Computed values

Crystal & System & Theory & Remark & Result \\
\hline
decomposition of chemisorbed or physisorbed CH$_{3}$NH to surface-bound CH$_{2}$NH and H on Al/Rh-terminated RhAl(110) & - & optB88-vdW//rev-vdW-DF2 & the same calculation in rev-vdW-DF2 missed its lab check & transition-state energy relative to the adsorbed reactant 0.88 eV \\
scission of surface-bound CCHCCHC into surface-bound CHCCHC and a carbon adatom on Rh(111) & - & r²SCAN+rVV10//rev-vdW-DF2 & the same calculation in rev-vdW-DF2 missed its lab check; the slab's lower magnetic state isn't used & transition-state energy relative to the adsorbed reactant 1.18 eV \\
reaction Cu(dmap)2* → Cu(CH3N(CH3)CH2CH(CH2)O)(dmap)* + H* on Al-terminated θ-CuAl2(001) precovered with 21.9 Cu per nm² & 1.83 nm² cell, dmap: 1-dimethylamino-2-propoxide & rev-vdW-DF2 & this method missed its lab check on clean surfaces' barriers; the surface itself rearranges; a bond is so stretched that an adsorbate may be little more than its pieces; the layer has a lower arrangement that the search missed; the barrier may be far too high, as the path may not begin at the reactant's lowest pose; the layer rearranges into a lower form than its reference; the layer is metastable & transition-state energy relative to the adsorbed reactant 1.94 eV \\
SiFI₃* → SiI₃* + F* on the Si-terminated tetragonal MoSi₂(112) surface & - & optB88-vdW//rev-vdW-DF2 & the same calculation in rev-vdW-DF2 missed its lab check; an adsorbate has partly split; the path may rise further; a lower path, on which other bonds change too, may exist; the barrier may be far too high, as the path may not begin at the reactant's lowest pose; only an estimate, as no saddle converged & transition-state energy relative to the adsorbed reactant 1.92 eV \\
SiH$_{3}$OH* → SiH$_{2}$OH* + H* on Mo(110) & - & optB88-vdW//rev-vdW-DF2 & the same calculation in rev-vdW-DF2 missed its lab check; it probably has a faster way to split & transition-state energy relative to the adsorbed reactant 0.09 eV; E$_{TS}$ relative to the gas-phase reactant -2.31 eV \\
NH$_{2}$* → NH* + H* on Ru(10-11) & - & r²SCAN+rVV10//rev-vdW-DF2 & the same calculation in rev-vdW-DF2 missed its lab check & transition-state energy relative to the adsorbed reactant 0.71 eV \\
CCHNC* → CHC* + CN* on Co/Si-terminated CoSi(100) & - & r²SCAN+rVV10//rev-vdW-DF2 & the same calculation in rev-vdW-DF2 missed its lab check; the slab's lower magnetic state isn't used & transition-state energy relative to the adsorbed reactant 1.01 eV \\
NH$_{2}$N* → NH$_{2}$* + N* on W(110) & - & rev-vdW-DF2 & this method missed its lab check & transition-state energy relative to the adsorbed reactant 0.45 eV \\
surface reaction CH$_{3}$CH(O)CH$_{2}$NCH* → CH$_{3}$CH(O)CH$_{2}$NC* + H* on the Ni-terminated δ-Ni$_{2}$Si(100) surface (axes b < a < c) & - & RPBE//rev-vdW-DF2 & - & transition-state energy relative to the adsorbed reactant 1.05 eV \\
surface reaction CH$_{2}$CHCH$_{2}$* → CH$_{2}$CHCH* + H* on the Si-terminated IrSi(011) surface (axes b < a < c) & - & rev-vdW-DF2 & this method missed its lab check & transition-state energy relative to the adsorbed reactant 1.11 eV \\
decomposition of chemisorbed or physisorbed Ti(NH$_{3}$)Cl$_{2}$ to surface-bound Ti(NH$_{3}$)Cl and Cl on N/Ti-terminated TiN(100) & - & RPBE//rev-vdW-DF2 & the top lies below the separated reactants or products & transition-state energy relative to the adsorbed reactant 0.94 eV \\
decomposition of chemisorbed or physisorbed HCN to surface-bound CN and H on Co/Si-terminated CoSi$_{2}$(110) & - & rev-vdW-DF2 & this method missed its lab check & transition-state energy relative to the adsorbed reactant 0.89 eV; E$_{TS}$ relative to the gas-phase reactant -0.57 eV \\
*SiF$_{2}$N(CH$_{3}$)$_{2}$ → *N(CH$_{3}$)$_{2}$ + *SiF$_{2}$ on the Si-terminated (111) facet of NiSi$_{2}$ & - & r²SCAN+rVV10//rev-vdW-DF2 & the same calculation in rev-vdW-DF2 missed its lab check & transition-state energy relative to the adsorbed reactant 0.64 eV \\
cleavage of hydrogen from surface-bound H$_{2}$O, with OH and H both staying adsorbed, on Al$_{3}$Ta(110) terminated by aluminum & - & RPBE//rev-vdW-DF2 & - & transition-state energy relative to the adsorbed reactant 0.62 eV; E$_{TS}$ relative to the gas-phase reactant 0.36 eV \\
EtCp(ads) → cyclo[C(CHCH$_{3}$)CHCHCHCH](ads) + H(ads) on Ir(211) & - & RPBE//rev-vdW-DF2 & the barrier may be too low, as DFT didn't follow the whole path & transition-state energy relative to the adsorbed reactant 0.46 eV \\
reaction Mo(N(CH3)2)N* → MoN* + N(CH3)2* on Mo/N-terminated β-Mo2N(001) & - & r²SCAN+rVV10//rev-vdW-DF2 & the same calculation in rev-vdW-DF2 missed its lab check & transition-state energy relative to the adsorbed reactant 1.27 eV \\
cyclo[CH$_{2}$CH$_{2}$CH$_{2}$CH$_{2}$CH$_{2}$CH$_{2}$CH$_{2}$CH]* + * → cyclo[CH$_{2}$CH$_{2}$CH$_{2}$CH$_{2}$CH$_{2}$CH$_{2}$CHCH]* + H* over Cu(111) & - & r²SCAN+rVV10//rev-vdW-DF2 & the same calculation in rev-vdW-DF2 missed its lab check & transition-state energy relative to the adsorbed reactant 0.51 eV \\
reaction H2* → 2 H* on Ni/Si-terminated NiSi(111) precovered with 2.6 Si per nm² & supercell area of 1.16 nm² & RPBE//rev-vdW-DF2 & - & transition-state energy relative to the adsorbed reactant 0.61 eV; reverse activation energy relative to the separately adsorbed products 1.21 eV; E$_{TS}$ relative to the gas-phase reactant 0.63 eV \\
CH$_{3}$N(CH$_{3}$)CH$_{2}$CN(CH$_{3}$)CH$_{3}$* → CH$_{3}$N(CH$_{2}$)CH$_{2}$CN(CH$_{3}$)CH$_{3}$* + H* on Ni(111) & - & optB88-vdW//rev-vdW-DF2 & the same calculation in rev-vdW-DF2 missed its lab check & transition-state energy relative to the adsorbed reactant 0.86 eV \\
decomposition of adsorbed SiHN(CH$_{3}$)$_{2}$ to adsorbed SiN(CH$_{3}$)$_{2}$ and adsorbed H on silicon-terminated HfSi(210) (indexed with b < c < a) & - & rev-vdW-DF2 & this method missed its lab check & transition-state energy relative to the adsorbed reactant 0.56 eV \\
decomposition of chemisorbed or physisorbed Hf(NH)Cl to surface-bound HfNCl and H on Hf/N-terminated HfN(100) & - & optB88-vdW//rev-vdW-DF2 & the same calculation in rev-vdW-DF2 missed its lab check; the program warned about an electronic state; the barrier may be too low, as DFT didn't follow the whole path & transition-state energy relative to the adsorbed reactant 1.17 eV \\
SiClN(CH$_{3}$)$_{2}$* dissociation into SiN(CH$_{3}$)$_{2}$* and Cl* on the Si-terminated C49-TiSi$_{2}$(021) surface (a < c < b) & - & RPBE//rev-vdW-DF2 & - & transition-state energy relative to the adsorbed reactant 0.58 eV \\
the reaction COH* → OH* + C* on Al/Co-terminated CoAl(110) & - & RPBE//rev-vdW-DF2 & - & transition-state energy relative to the adsorbed reactant 1.05 eV \\
reaction Ta(N(CH3)2)5* → Ta(CH3NCH2)(N(CH3)2)4* + H* on Si-terminated TaSi2(10-12) & - & RPBE//rev-vdW-DF2 & the barrier may be too low, as DFT didn't follow the whole path; the reactant is unbound in this method, so this means little; the top lies below the separated reactants or products & transition-state energy relative to the adsorbed reactant 0.02 eV \\
surface step AlH(N(CH$_{3}$)$_{2}$)* → AlH* + N(CH$_{3}$)$_{2}$* on the Al/Sc-terminated Al$_{3}$Sc(111) surface & - & r²SCAN+rVV10//rev-vdW-DF2 & the same calculation in rev-vdW-DF2 missed its lab check & transition-state energy relative to the adsorbed reactant 1.45 eV \\
reaction cyclo[CH(SiI)CHCHCHCH]* → cyclo[CH(Si)CHCHCHCH]* + I* on Si-terminated TiSi(210) (axes b < c < a) & - & RPBE//rev-vdW-DF2 & - & transition-state energy relative to the adsorbed reactant 1.16 eV \\
cleavage of chlorine from surface-bound SiHCl$_{3}$, with SiHCl$_{2}$ and Cl both staying adsorbed, on Mo$_{3}$Si(110) terminated by silicon & - & RPBE//rev-vdW-DF2 & DFT didn't follow the whole path; the reactant is unbound in this method, so this means little & transition-state energy relative to the adsorbed reactant 0.08 eV \\